Computed values

When the gas-phase dissociative ionization e⁻ + AlCl2(NH2) → AlCl2 + NH2⁺ + 2 e⁻ is calculated with PBE0-D3(BJ)//ωB97X-D3(BJ) (remark: not checked against measurements), the thermochemical reaction threshold ΔE(0 K) is 15.46 eV.
When the gas-phase ion-pair formation e⁻ + AlMe(OMe) → AlMe⁺ + OCH3⁻ + e⁻ is calculated with r2SCAN-D4//ωB97X-D3(BJ) (remark: not checked against measurements), the thermochemical reaction threshold ΔE(0 K) is 9.65 eV.
We ran r2SCAN-D4//ωB97X-D3(BJ) on the gas-phase dissociative electron attachment e⁻ + Ta(NtBu)Br → Ta(NtBu) + Br⁻ (remark: not checked against measurements; a ground state's spin is unsure) and found that its thermochemical reaction threshold ΔE(0 K) is 0.87 eV.
When the gas-phase dissociative ionization e⁻ + InHMeCl → InMeCl + H⁺ + 2 e⁻ is calculated with ωB97M-V//ωB97X-D3(BJ) (remark: not checked against measurements), the thermochemical reaction threshold ΔE(0 K) is 16.39 eV.
We ran PBE0-D3(BJ)//ωB97X-D3(BJ) on the gas-phase dissociative electron attachment e⁻ + HfF3Cl → HfF2Cl⁻ + F (remark: not checked against measurements) and found that its thermochemical reaction threshold ΔE(0 K) is 5.58 eV.
When the gas-phase dissociative ionization e⁻ + GeF2(OH)2 → GeF2(OH) + OH⁺ + 2 e⁻ is calculated with CCSD(T)//ωB97X-D3(BJ) (remark: not checked against measurements), the thermochemical reaction threshold ΔE(0 K) is 17.51 eV.
When the electron-attachment-induced fragmentation of vapor-phase MoO2H2 into MoO2H⁻ and neutral H is calculated with CCSD(T)//ωB97X-D3(BJ) (remark: not checked against measurements; some of this molecule's thresholds have a large triples correction), the thermochemical reaction threshold ΔE(0 K) is 0.83 eV.
We ran r2SCAN-D4//ωB97X-D3(BJ) on the gas-phase electron-impact dissociative ionization ScS + e⁻ → Sc⁺ + S + 2e⁻ (remark: not checked against measurements; an electronic state is unsure) and found that its thermochemical reaction threshold ΔE(0 K) is 11.46 eV.
We ran PBE0-D3(BJ)//ωB97X-D3(BJ) on the gas-phase EI fragmentation HfClBr3 + e⁻ → [HfClBr2]⁺ + Br + 2e⁻ (remark: not checked against measurements) and found that its thermochemical reaction threshold ΔE(0 K) is 12.12 eV.
We ran B2GP-PLYP-D3(BJ)//ωB97X-D3(BJ) on the loss of O⁻ from AsOBr2 on gas-phase electron attachment to leave neutral AsBr2 (remark: not checked against measurements) and found that its thermochemical reaction threshold ΔE(0 K) is 1.85 eV.
When the gas-phase dissociative electron attachment e⁻ + AsCl2(OEt) → AsCl(OEt) + Cl⁻ is calculated with r2SCAN-D4//ωB97X-D3(BJ) (remark: not checked against measurements), the thermochemical reaction threshold ΔE(0 K) is -0.15 eV.
When the dipolar dissociation (DD) channel e⁻ + Sc(OH)3 → [OH]⁻ + [Sc(OH)2]⁺ + e⁻ (gas phase) is calculated with r2SCAN-D4//ωB97X-D3(BJ) (remark: not checked against measurements), the thermochemical reaction threshold ΔE(0 K) is 9.61 eV.
When the electron-attachment-induced fragmentation of vapor-phase WCl2(NH2) into WCl(NH2)⁻ and neutral Cl is calculated with ωB97M-V//ωB97X-D3(BJ) (remark: not checked against measurements), the thermochemical reaction threshold ΔE(0 K) is 3.27 eV.
We ran PBE0-D3(BJ)//ωB97X-D3(BJ) on the gas-phase dissociative electron attachment e⁻ + SnCl2(NHMe2) → SnCl(NHMe2)⁻ (as loosely held pieces) + Cl (remark: not checked against measurements) and found that its thermochemical reaction threshold ΔE(0 K) is 3.39 eV.
We ran B2GP-PLYP-D3(BJ)//ωB97X-D3(BJ) on the gas-phase EI fragmentation SOBr2 + e⁻ → [SBr2]⁺ + O + 2e⁻ (remark: not checked against measurements) and found that its thermochemical reaction threshold ΔE(0 K) is 13.25 eV.
We ran B2GP-PLYP-D3(BJ)//ωB97X-D3(BJ) on the gas-phase dissociative ionization e⁻ + Si(NMe2)3 → Si(NMe2)2⁺ + NMe2 + 2 e⁻ (remark: not checked against measurements) and found that its thermochemical reaction threshold ΔE(0 K) is 9.40 eV.